When Br substituting for Se (next to 3 Bi) in a sheet of Ge2Bi2Se5 (5% Br) is calculated with DFT (r2SCAN), the z_max − z_min of the atomic positions is 13.75 Å, the ⟨dNN⟩ (dopant site, 3-fold coordination) is 3.056 Å and the per-atom area change ΔA/A0 is 2.117 %.